Calculated properties

formula	symmetry	system	method	remark	result	observed
RbNbO3	P4mm	-	DFT (PBEsol)	doubtful: the cells may differ in a second way, such as a distortion that only some of them made, so their differences needn't come from the stated change	density 4.722 g/cm³; mean distance to the nearest neighbour 2.078 Å; lattice constant a 3.828 Å; lattice constant c 5.432 Å; mean distance from the Rb site to its 12 nearest neighbours 3.184 Å	-
body-centered cubic Ta	-	(110) in-plane biaxial strain of +4.5%	r2SCAN meta-GGA	-	density 16.02 g/cm³; mean distance to the nearest neighbour 2.813 Å; shortest distance from Ta to its first shell of neighbours 2.813 Å; longest distance from Ta to its first shell of neighbours 2.994 Å; strain normal to the (110) plane -5.141 %	unstrained Ta (Im-3m): density = 16600 kg/m³, or 16.6 g/cm³ (at STP)
W2SeO9	Cmmm, orthorhombic	-	DFT (PBE)	-	density 5.666 g/cm³; mean distance to the nearest neighbour 1.865 Å; lattice constant a 7.400 Å; lattice constant b 12.34 Å; lattice constant c 3.792 Å; mean distance from the Se site to its 6 nearest neighbours 1.842 Å	-
wurtzite AlSb	-	-	r2SCAN meta-GGA	-	density 4.191 g/cm³; mean distance to the nearest neighbour 2.672 Å; lattice constant a 4.355 Å; lattice constant c 7.177 Å; shortest distance from Al to another atom 2.672 Å	AlSb (zincblende, F-43m): density = 4.3 g/cm³ (300 K)
WCu	P4/nmm	-	DFT (PBEsol)	-	density 14.81 g/cm³; mean distance to the nearest neighbour 2.570 Å; lattice constant a 3.177 Å; lattice constant c 5.495 Å; mean distance from the W site to its 14 nearest neighbours 2.822 Å	-
ScCl2	Fm-3m, cubic	-	DFT (PBEsol)	-	density 3.127 g/cm³; mean distance to the nearest neighbour 2.713 Å; lattice constant a 6.266 Å; mean distance from the Cl site to its 4 nearest neighbours 2.713 Å	-
Sr3Ti2SnO9	P4/mmm, tetragonal	-	DFT (PBE)	-	density 5.370 g/cm³; mean distance to the nearest neighbour 2.140 Å; lattice constant a 4.006 Å; lattice constant c 11.97 Å; mean distance from the Ti site to its 6 nearest neighbours 1.984 Å	-
CrNbO4	I-4m2, tetragonal	-	DFT (PBE)	-	density 4.734 g/cm³; mean distance to the nearest neighbour 1.991 Å; lattice constant a 3.913 Å; lattice constant c 9.571 Å; mean distance from the Cr site to its 6 nearest neighbours 2.002 Å	-
TiMoS4	P-6m2, hexagonal	-	r²SCAN+D3(BJ)	-	density 4.086 g/cm³; mean distance to the nearest neighbour 2.413 Å; lattice constant a 3.243 Å; lattice constant c 12.14 Å; mean distance from the Ti site to its 6 nearest neighbours 2.409 Å	-
MgAuAl	F-43m, cubic	-	DFT (PBE)	-	density 6.791 g/cm³; mean distance to the nearest neighbour 2.701 Å; lattice constant a 6.239 Å; mean distance from the Mg site to its 4 nearest neighbours 2.701 Å	-
Al2Ge4O11	P-1	-	r²SCAN+D3(BJ)	-	density 3.781 g/cm³; mean distance to the nearest neighbour 1.737 Å; lattice constant a 5.278 Å; lattice constant b 5.299 Å; lattice constant c 9.446 Å; mean distance from the Al site to its 5 nearest neighbours 1.848 Å	-
Sn2Ga2O5	P-3m1, trigonal	-	rev-vdW-DF2	-	density 6.577 g/cm³; mean distance to the nearest neighbour 2.185 Å; lattice constant a 3.132 Å; lattice constant c 13.58 Å; mean distance from the Sn site to its 6 nearest neighbours 2.489 Å	-
SnOS	P4/nmm, tetragonal	-	PBE+D3(BJ)	-	density 5.905 g/cm³; mean distance to the nearest neighbour 2.395 Å; lattice constant a 3.552 Å; lattice constant c 7.433 Å; mean distance from the Sn site to its 4 nearest neighbours 2.180 Å	SnOS (phase not stated): density = 5.31 g/cm³ (experimental, not X-ray)
Cr	Im-3m	-	DFT (PBEsol)	-	density 7.763 g/cm³; mean distance to the nearest neighbour 2.436 Å; lattice constant a 2.812 Å; mean distance from the Cr site to its 8 nearest neighbours 2.436 Å	density = 7.18 g/cm³ (293 K), a = 2.88 Å (bulk)
PtSi	P63mc	-	r2SCAN meta-GGA	-	density 9.663 g/cm³; mean distance to the nearest neighbour 2.327 Å; lattice constant a 3.572 Å; lattice constant c 6.941 Å; shortest distance from Pt to another atom 2.327 Å	PtSi (Pnma): density = 12.4 g/cm³ (300 K)
WGeSn	C2/m, monoclinic	-	r2SCAN meta-GGA	-	density 12.01 g/cm³; mean distance to the nearest neighbour 2.736 Å; lattice constant a 9.322 Å; lattice constant b 3.436 Å; lattice constant c 6.987 Å; β of the conventional cell 112.0 °	-
Ge2SbAlTe5	P3m1, trigonal	-	rVV10	-	density 5.662 g/cm³; mean distance to the nearest neighbour 2.913 Å; lattice constant a 4.225 Å; lattice constant c 35.37 Å; mean distance from the Al site to its 3 nearest neighbours 2.783 Å	-
NiCuO4	Amm2, orthorhombic	-	rev-vdW-DF2	-	density 5.606 g/cm³; mean distance to the nearest neighbour 1.898 Å; lattice constant a 3.941 Å; lattice constant b 2.834 Å; lattice constant c 9.878 Å; mean distance from the Ni site to its 6 nearest neighbours 1.926 Å	-
CoIrAl2	P4/mmm	-	DFT (PBE)	-	density 9.962 g/cm³; mean distance to the nearest neighbour 2.523 Å; lattice constant a 2.951 Å; lattice constant c 5.839 Å; mean distance from the Ir site to its 8 nearest neighbours 2.598 Å	-
SiC	P-6m2, hexagonal	-	DFT (PBE)	-	density 3.632 g/cm³; mean distance to the nearest neighbour 2.097 Å; lattice constant a 2.865 Å; lattice constant c 2.579 Å; shortest distance from Si to another atom 2.097 Å	SiC (4H, P63mc): density = 3.21 g/cm³
ZrSi3C2Ge2	Cm	-	DFT (PBEsol)	-	density 4.876 g/cm³; mean distance to the nearest neighbour 2.075 Å; lattice constant a 10.12 Å; lattice constant b 3.050 Å; lattice constant c 7.713 Å; β of the conventional cell 99.39 °	-
cubic diamond (C)	-	(001) in-plane biaxial strain of +2%	DFT (PBEsol)	-	density 3.426 g/cm³; mean distance to the nearest neighbour 1.558 Å; shortest distance from C to its first shell of neighbours 1.558 Å; longest distance from C to its first shell of neighbours 1.558 Å; strain normal to the (001) plane -0.522 %	unstrained C (diamond, Fd-3m): density = 3.5 g/cm³ (CVD)
FeZrN2Cl	F222, orthorhombic	-	DFT (PBEsol)	-	density 4.760 g/cm³; mean distance to the nearest neighbour 2.007 Å; lattice constant a 5.068 Å; lattice constant b 5.114 Å; lattice constant c 11.34 Å; mean distance from the Fe site to its 2 nearest neighbours 1.810 Å	-
Pb2TeSe	Pmc21	-	rev-vdW-DF2	-	density 7.973 g/cm³; mean distance to the nearest neighbour 3.055 Å; lattice constant a 4.487 Å; lattice constant b 4.491 Å; lattice constant c 12.84 Å; mean distance from the Pb site to its 3 nearest neighbours 3.119 Å	-
HfVO4	Pc, monoclinic	-	DFT (PBEsol)	-	density 7.829 g/cm³; mean distance to the nearest neighbour 1.896 Å; lattice constant a 4.884 Å; lattice constant b 4.852 Å; lattice constant c 5.287 Å; β of the conventional cell 96.49 °	-
Pb2HfSnO6	P4mm, tetragonal	-	DFT (PBEsol)	-	density 9.662 g/cm³; mean distance to the nearest neighbour 2.138 Å; lattice constant a 4.105 Å; lattice constant c 8.237 Å; mean distance from the Hf site to its 6 nearest neighbours 2.065 Å	-
Ce3In	Pm-3m, cubic	(110) in-plane biaxial strain of -0.75%	DFT (PBEsol)	-	density 8.681 g/cm³; mean distance to the nearest neighbour 3.295 Å; shortest distance from In to its first shell of neighbours 3.295 Å; longest distance from In to its first shell of neighbours 3.333 Å; strain normal to the (110) plane 0.397 %	-
GaAl3In2N6	P3m1, trigonal	-	DFT (PBE)	-	density 5.120 g/cm³; mean distance to the nearest neighbour 1.952 Å; lattice constant a 3.282 Å; lattice constant c 16.15 Å; mean distance from the In site to its first shell of neighbours 2.098 Å	-
Al2BP3	P3m1, trigonal	-	r2SCAN meta-GGA	-	density 2.486 g/cm³; mean distance to the nearest neighbour 2.175 Å; lattice constant a 3.637 Å; lattice constant c 18.39 Å; mean distance from the P site to its first shell of neighbours 2.241 Å	-
AsGa2AlSb4	P-4m2, tetragonal	-	DFT (PBEsol)	-	density 5.037 g/cm³; mean distance to the nearest neighbour 2.674 Å; lattice constant a 4.386 Å; lattice constant c 12.48 Å; mean distance from the Sb site to its 4 nearest neighbours 2.692 Å	-
CuPt-ordered InGaSb2	-	-	DFT (PBEsol)	-	density 5.659 g/cm³; mean distance to the nearest neighbour 2.691 Å	-
PtAu	P-6m2	-	DFT (PBEsol)	-	density 20.33 g/cm³; mean distance to the nearest neighbour 2.778 Å; lattice constant a 2.778 Å; lattice constant c 4.790 Å; shortest distance from Au to another atom 2.778 Å	-